| Compound | Symmetry | Functional | Result |
|---|---|---|---|
| hexagonal GdRaSi4N7 | P6_3mc | r2SCAN meta-GGA | formation enthalpy -1.39 eV per atom |
| Ba2TmInSe5 | Cmc21 | r2SCAN+rVV10 | Ba 5p PDOS per atom integrated over occupied states 6.0; occupied Ba 5p band centre relative to the VBM -12.17 eV; Tm 5d PDOS per atom integrated over occupied states 1.8; In 5s PDOS per atom integrated over occupied states 1.0; occupied In 5s band centre relative to the VBM -5.97 eV; In 5p PDOS per atom integrated over occupied states 1.6 |
| trigonal Al3Ga2Zn4 | P3m1 | r2SCAN meta-GGA | (ρλ)_max (worst transport axis) 7.48 ×10⁻¹⁶ Ω m² |
| monoclinic Cr2InNa3O6 | C2/m | r2SCAN+U | electron DOS mass mde 2.3 m_0; effective density of states in the conduction band at 300 K 8.5e+19 cm⁻³; splitting between the lowest CB and the next like-spin CB 0.33 eV; opposite-spin CB edge relative to the overall CB minimum 0.30 eV; hole eff. mass 4.8 m_0; effective hole mass for density of states calculations 5.8 m_0 |
| rhombohedral GdKPo2 | R-3m | r2SCAN+rVV10 | average atomic basin volume of potassium from Bader analysis 22.7 Å^3; average atomic basin volume of gadolinium from Bader analysis 19.9 Å^3; average atomic basin volume of polonium from Bader analysis 54.4 Å^3 |
| PdTa4S8 | P63/mmc | HSE06 hybrid DFT | calculated band gap 0.00 eV |
| monoclinic Sc6P5Cl | C2/m | r2SCAN meta-GGA | imaginary part of the dielectric constant due to interband transitions at 3 eV 11; imaginary part of the dielectric constant due to interband transitions at 5 eV 8.1 |
| tetragonal Pd2MnMg | I4/mmm | r2SCAN meta-GGA | maximum sphere-projected spin moment 4.18 Bohr magnetons |